Computed values

Crystal; Space group; Case; Theory; Remark; Result; measured
LaLu3As4; Cmmm; -; r2SCAN meta-GGA; -; "density ρ 8.105 g/cm3; mean distance to the closest neighbouring atom 2.873 Å; a 8.230 Å; cell length b 11.64 Å; c 4.121 Å; Lu-site bond length averaged over the 6 nearest neighbours 2.887 Å"; -
Mg4PtCu3; P4/mmm; -; r2SCAN meta-GGA; -; "density ρ 6.565 g/cm3; mean distance to the closest neighbouring atom 2.706 Å; a 4.433 Å; c 6.215 Å; Pt-site bond length averaged over the 8 nearest neighbours 2.705 Å"; -
Co3Zn2; P4/mmm; -; r2SCAN meta-GGA; -; "density ρ 8.633 g/cm3; mean distance to the closest neighbouring atom 2.526 Å; a 2.597 Å; c 17.54 Å; Zn-site bond length averaged over the 8 nearest neighbours 2.562 Å"; -
Ir4Mg3Si; I4/mmm; -; r2SCAN meta-GGA; -; "density ρ 12.91 g/cm3; mean distance to the closest neighbouring atom 2.600 Å; a 4.269 Å; c 12.28 Å; mean distance between the Mg site and its first-shell neighbors 2.777 Å"; -
Cs2S5; C2/m; -; r2SCAN meta-GGA; -; "density ρ 3.343 g/cm3; mean distance to the closest neighbouring atom 2.543 Å; a 11.61 Å; cell length b 8.284 Å; c 4.842 Å; interaxial angle β in the conventional cell 114.6 degrees"; Cs2S5 (P212121): density 3.19 g/cm³
CsGaCl3; Pm-3m; started as P1; r2SCAN meta-GGA; -; "density ρ 3.767 g/cm3; mean distance to the closest neighbouring atom 2.786 Å; a 5.145 Å; smallest separation between any gallium atom and another atom 2.573 Å"; -
TiReS3Se; R3m; -; r²SCAN+D3(BJ); -; "density ρ 6.093 g/cm3; mean distance to the closest neighbouring atom 2.426 Å; a 3.314 Å; c 35.18 Å; Re-site bond length averaged over the 6 nearest neighbours 2.450 Å"; -
Al4W5; P-3m1; -; r2SCAN meta-GGA; -; "density ρ 12.36 g/cm3; mean distance to the closest neighbouring atom 2.611 Å; a 4.460 Å; c 8.007 Å; Al-site bond length averaged over the 14 nearest neighbours 2.891 Å"; -
HfCo2Sn; P42/mmc; spins alternating (110) planes; DFT (PBEsol); -; "density ρ 11.69 g/cm3; mean distance to the closest neighbouring atom 2.659 Å"; HfCo2Sn (AlCu2Mn type, Fm-3m): density 11.56 g/cm³ (X-ray density)
AuCu2Ag; I-4m2; -; r2SCAN meta-GGA; -; "density ρ 12.35 g/cm3; mean distance to the closest neighbouring atom 2.693 Å; a 3.808 Å; c 8.012 Å; Ag-site bond length averaged over the 12 nearest neighbours 2.740 Å"; -
Zr3Ta5N8; Amm2; -; r2SCAN meta-GGA; -; "density ρ 12.09 g/cm3; mean distance to the closest neighbouring atom 2.217 Å; a 5.558 Å; cell length b 6.065 Å; c 10.51 Å; Zr-site bond length averaged over the 6 nearest neighbours 2.251 Å"; -
Pb3Hg2S3Te2; I-4m2; -; HSE06 hybrid DFT; -; "density ρ 6.389 g/cm3; mean distance to the closest neighbouring atom 2.786 Å; a 4.583 Å; c 34.01 Å; Pb-site bond length averaged over the 4 nearest neighbours 2.945 Å"; -
Cu2Sc3AlO8; R-3m; -; r2SCAN meta-GGA; -; "density ρ 4.365 g/cm3; mean distance to the closest neighbouring atom 1.961 Å; a 6.185 Å; c 14.37 Å; Cu-site bond length averaged over the 4 nearest neighbours 2.023 Å"; -
RhCo6Pt; P-6m2; -; DFT (PBEsol); -; "density ρ 11.78 g/cm3; mean distance to the closest neighbouring atom 2.468 Å; a 5.109 Å; c 4.064 Å; Rh-site bond length averaged over the 12 nearest neighbours 2.551 Å"; -
Cd2Pb3S3Se2; Imm2; -; DFT (PBEsol); -; "density ρ 7.496 g/cm3; mean distance to the closest neighbouring atom 2.798 Å; a 4.072 Å; cell length b 5.877 Å; c 20.37 Å; Cd-site bond length averaged over the 6 nearest neighbours 2.836 Å"; -
SeO3; P6322; -; r2SCAN meta-GGA; -; "density ρ 5.746 g/cm3; mean distance to the closest neighbouring atom 1.833 Å; a 4.510 Å; c 4.166 Å; Se-site bond length averaged over the 6 nearest neighbours 1.833 Å"; SeO3 (tetragonal, P-421c): density 3.44 g/cm³ (298 K)
Al3NP2; P3m1; -; r2SCAN meta-GGA; -; "density ρ 2.578 g/cm3; mean distance to the closest neighbouring atom 2.129 Å; a 3.609 Å; c 8.959 Å"; -
MgSiB4; Cmmm; -; r2SCAN meta-GGA; -; "density ρ 2.969 g/cm3; mean distance to the closest neighbouring atom 1.960 Å; a 6.035 Å; cell length b 10.45 Å; c 6.783 Å"; -
CsPdAu3C6N6; P312; -; r2SCAN meta-GGA; -; "density ρ 4.565 g/cm3; mean distance to the closest neighbouring atom 1.490 Å; a 7.411 Å; c 7.543 Å; Cs-site bond length averaged over the 6 nearest neighbours 3.226 Å"; -
MgSnPBi; I212121; -; HSE06 hybrid DFT; -; "density ρ 5.262 g/cm3; mean distance to the closest neighbouring atom 2.642 Å; a 6.069 Å; cell length b 6.373 Å; c 12.50 Å; Bi-site bond length averaged over the 4 nearest neighbours 2.863 Å"; -
Cd5Hg3S8; P3m1; P3m1 order with 38% unlike pairs; r2SCAN meta-GGA; -; "density ρ 5.727 g/cm3; mean distance to the closest neighbouring atom 2.554 Å; a 4.182 Å; c 27.19 Å"; -
TiPtO4; P2/m; -; DFT (PBEsol); -; "density ρ 7.999 g/cm3; mean distance to the closest neighbouring atom 1.967 Å; a 4.547 Å; cell length b 3.064 Å; c 4.573 Å; interaxial angle β in the conventional cell 90.50 degrees"; -
HfGa12; Fm-3m; -; r2SCAN meta-GGA; doubtful: two programs disagree under PBEsol; density ρ 5.873 g/cm3; -
Y3RuTl3Ge2; P-62m; -; r2SCAN meta-GGA; -; "density ρ 9.104 g/cm3; mean distance to the closest neighbouring atom 2.884 Å; a 7.451 Å; c 4.273 Å; Tl-site bond length averaged over the 6 nearest neighbours 2.953 Å"; -
SrPtSn2Ge; I4mm; -; r2SCAN meta-GGA; -; "density ρ 8.139 g/cm3; mean distance to the closest neighbouring atom 2.735 Å; a 4.719 Å; c 10.86 Å; Pt-site bond length averaged over the 5 nearest neighbours 2.632 Å"; -
In3GaTeSe3; Cm; -; rev-vdW-DF2; -; "density ρ 5.388 g/cm3; mean distance to the closest neighbouring atom 2.679 Å"; -
SrLa2NbO6; R-3; -; r2SCAN meta-GGA; -; "density ρ 5.989 g/cm3; mean distance to the closest neighbouring atom 2.159 Å; a 6.162 Å; c 14.02 Å; Nb-site bond length averaged over the 6 nearest neighbours 2.050 Å"; -
MnPd2Zn; Fm-3m; -; DFT (PBEsol); -; "density ρ 9.869 g/cm3; mean distance to the closest neighbouring atom 2.631 Å; a 6.075 Å; Zn-site bond length averaged over the 8 nearest neighbours 2.631 Å"; -
HfZr2Zn3; I4/mmm; I4/mmm order with 56% unlike pairs; r2SCAN meta-GGA; -; "density ρ 8.524 g/cm3; mean distance to the closest neighbouring atom 2.846 Å; a 4.675 Å; c 19.86 Å"; -
LuPtC2; P4/nmm; -; r2SCAN meta-GGA; -; "density ρ 12.71 g/cm3; mean distance to the closest neighbouring atom 1.820 Å; a 3.688 Å; c 7.571 Å; Pt-site bond length averaged over the 4 nearest neighbours 2.296 Å"; -
NaBiS2; Cm; -; HSE06 hybrid DFT; -; "density ρ 4.998 g/cm3; mean distance to the closest neighbouring atom 2.702 Å; a 13.87 Å; cell length b 7.927 Å; c 8.513 Å; interaxial angle β in the conventional cell 122.8 degrees"; -
V3Pd; Pm-3m; -; r2SCAN meta-GGA; -; "density ρ 7.795 g/cm3; mean distance to the closest neighbouring atom 2.693 Å; a 3.808 Å; Pd-site bond length averaged over the 12 nearest neighbours 2.693 Å"; -